First-principles data

ordered Sn0.4Ge0.6 (C2/m, No. 12) was studied in SOGGA11, where its near-Fermi-level density of states (DOS, window half-width ≈ 0.4 eV) equals 0.159 states/eV per atom. Within DFT-r2SCAN, a Ta-on-Nb substitution (6-fold site) in AlNb2TiC3 (R3m, No. 160) (1/8 substitution) is found to have a near-Fermi-level density of states (DOS, window half-width ≈ 0.4 eV) of 0.426 states/eV per atom. A neutral Ir vacancy in Sc4IrCu2In (R-3m) (32-atom cell) was studied in HISS, where its near-Fermi-level density of states (DOS, window half-width ≈ 0.4 eV) equals 0.512 states/eV per atom. A S-on-Se substitution in NpOSe (P4/nmm, No. 129) (1/8 substitution) was studied in DFT-HSE06 (remark: doubtful), where its near-Fermi-level density of states (DOS, window half-width ≈ 0.4 eV) equals 0.233 states/eV per atom and its spin polarization around the Fermi energy equals 85.28 %. Within DFT-PBEsol, a Co-on-Ru substitution in Ga3PtRu2 (P4/mmm, No. 123) (1/8 substitution) is found to have a near-Fermi-level density of states (DOS, window half-width ≈ 0.4 eV) of 0.433 states/eV per atom. Within DFT-r2SCAN, a Bi-on-Pd substitution in B2 AlPd (Pm-3m, No. 221) (1/16 substitution) is found to have a near-Fermi-level density of states (DOS, window half-width ≈ 0.4 eV) of 0.275 states/eV per atom. CaGa2Sn (Pnma) was studied in DFT (LDA), where its near-Fermi-level density of states (DOS, window half-width ≈ 0.4 eV) equals 0.269 states/eV per atom. Within DFT-PBEsol, WMnN2 (P6_3/mmc, No. 194) is found to have a near-Fermi-level density of states (DOS, window half-width ≈ 0.4 eV) of 0.432 states/eV per atom, a spin polarization around the Fermi energy of -6.28 % and a largest local spin magnetic moment μ_spin of 2.229 μ_B. An Al-on-Mg substitution (next to 2 Ag, 1 Au, 5 La and 4 Mg) in AgAuLa2Mg4 (Amm2, No. 38) (1/16 substitution) was studied in DFT-r2SCAN, where its near-Fermi-level density of states (DOS, window half-width ≈ 0.4 eV) equals 0.590 states/eV per atom. Within SOGGA, Ir2Ba4O9 (P-3m1, No. 164) is found to have a near-Fermi-level density of states (DOS, window half-width ≈ 0.4 eV) of 0.493 states/eV per atom, a spin polarization around the Fermi energy of -5.69 % and a largest local spin magnetic moment μ_spin of 1.013 μ_B. Mo6SnSe8 (R-3) was studied in DFT-r2SCAN, where its near-Fermi-level density of states (DOS, window half-width ≈ 0.4 eV) equals 0.431 states/eV per atom. Within DFT-r2SCAN, Al2ScTe4 (Imma, No. 74) is found to have a near-Fermi-level density of states (DOS, window half-width ≈ 0.4 eV) of 0.377 states/eV per atom. A neutral Sn interstitial in Zr3Nb2Sn3 (P63/mcm) (32-atom cell) was studied in DFT-PBEsol, where its near-Fermi-level density of states (DOS, window half-width ≈ 0.4 eV) equals 0.578 states/eV per atom. Within DFT-PBEsol, a Ti-on-Sc substitution (8-fold site) in Sc5Ge3 (P6_3/mcm, No. 193) (1/20 substitution) is found to have a near-Fermi-level density of states (DOS, window half-width ≈ 0.4 eV) of 0.717 states/eV per atom. A neutral Rh self-interstitial in Rh (calculated in a cell of 27 atoms) was studied in DFT-PBEsol, where its near-Fermi-level density of states (DOS, window half-width ≈ 0.4 eV) equals 1.282 states/eV per atom. A neutral missing Co atom in Co2Hf (Fd-3m, No. 227) (calculated in a cell of 24 atoms) was studied in DFT-PBEsol, where its near-Fermi-level density of states (DOS, window half-width ≈ 0.4 eV) equals 1.295 states/eV per atom, its spin polarization around the Fermi energy equals -15.71 %, its total spin moment ms of the cell equals 4.931 μ_B and its largest local spin magnetic moment μ_spin equals 0.419 μ_B. Within HISS, Lu5Ge3C (P6_3/mcm, No. 193) is found to have a near-Fermi-level density of states (DOS, window half-width ≈ 0.4 eV) of 0.363 states/eV per atom. Within r²SCAN+rVV10, SnReMo2S8 (Imm2, No. 44) is found to have a near-Fermi-level density of states (DOS, window half-width ≈ 0.4 eV) of 0.095 states/eV per atom. Within r²SCAN+D3(BJ)-ATM, a Sn-on-Si substitution in Al4Pd2LaSi (P4/nmm, No. 129) (1/4 substitution) is found to have a near-Fermi-level density of states (DOS, window half-width ≈ 0.4 eV) of 0.334 states/eV per atom. In substituting for Ti (site 1 of 2) in NbTi3O8 (C2/m) (1 in 12) was studied in r²SCAN+D3(BJ)-ATM, where its near-Fermi-level density of states (DOS, window half-width ≈ 0.4 eV) equals 0.438 states/eV per atom. Fe11Si5 (Pm-3m, No. 221) was studied in DFT (LDA), where its near-Fermi-level density of states (DOS, window half-width ≈ 0.4 eV) equals 0.862 states/eV per atom, its spin polarization around the Fermi energy equals 28.76 % and its largest local spin magnetic moment μ_spin equals 2.398 μ_B. Within DFT-PBEsol, a neutral Sb-on-Bi antisite defect (site 1 of 2) in GeBiSbTe4 (P2, No. 3) (calculated in a cell of 28 atoms) is found to have a near-Fermi-level density of states (DOS, window half-width ≈ 0.4 eV) of 0.316 states/eV per atom. A neutral Pt vacancy in Y7Pt2Se2 (Imm2) (33-atom cell) was studied in DFT-PBEsol, where its near-Fermi-level density of states (DOS, window half-width ≈ 0.4 eV) equals 0.911 states/eV per atom. antiperovskite Mn4N (Pm-3m, No. 221) was studied in DFT-r2SCAN, where its near-Fermi-level density of states (DOS, window half-width ≈ 0.4 eV) equals 0.788 states/eV per atom, its spin polarization around the Fermi energy equals -50.59 % and its largest local spin magnetic moment μ_spin equals 3.973 μ_B. When it is measured, the ordered moment is 3.85 μB (ε, for Mn, 77 K, corner site Mn I (0,0,0), neutron diffraction).